Computed values

Crystal & Functional & Remark & Energy change on adsorbing an isolated atom on the surface (negative if bound) [eV] \\
\hline
single adsorbed tantalum atom on (111)-oriented gold strained 1.5% in biaxial tension & r2SCAN+rVV10 & this method missed its lab check on metal adatoms; the adatom is metastable, as it's lower once it enters or rearranges the surface & -4.712 \\
a single S adatom on Ag(100) & PBEsol & not checked against measurements & -4.498 \\
lone Au adatom on an octahedrally coordinated (1T) SnS$_{2}$ monolayer & r2SCAN+rVV10 & this method missed its lab check on metal adatoms; may depend on the cell and k-mesh & -1.916 \\
W monomer on Ru(0001) with a quarter of the first-layer atoms replaced by Ti & RPBE & the same calculation in r2SCAN+rVV10 missed its lab check on metal adatoms; the added element's arrangement is assumed & -6.817 \\
lone Pb ad-atom on Mo(110) & RPBE & the same calculation in r2SCAN+rVV10 missed its lab check on metal adatoms & -3.487 \\
a single Ag adatom on bare InAs(110) & HSE06+D3(BJ)//r2SCAN+rVV10 & the same calculation in r2SCAN+rVV10 missed its lab check on metal adatoms & -1.735 \\
W monomer on Al(111) with a quarter of the first-layer atoms replaced by Si & r2SCAN+rVV10 & this method missed its lab check on metal adatoms; the adatom is metastable, as it's lower once it enters or rearranges the surface; the added element's arrangement is assumed & -4.984 \\
a single Au adatom on Ta(110) under 3% of biaxial tension & PBEsol & the same calculation in r2SCAN+rVV10 missed its lab check on metal adatoms & -4.612 \\
single tin adatom on 4H-SiC(0001) bearing one H on each top Si atom & HSE06+D3(BJ)//r2SCAN+rVV10 & the same calculation in r2SCAN+rVV10 missed its lab check on metal adatoms & -0.659 \\
a single Mn adatom on bare ZrN(100) & rev-vdW-DF2 & the same calculation in r2SCAN+rVV10 missed its lab check on metal adatoms; the program warned about an electronic state & -1.976 \\
a single Pt adatom on Rh(110) & PBEsol & the same calculation in r2SCAN+rVV10 missed its lab check on metal adatoms & -6.299 \\
a single Ag adatom on Cu(110) under 1.5% of biaxial tension & PBEsol & the same calculation in r2SCAN+rVV10 missed its lab check on metal adatoms & -3.064 \\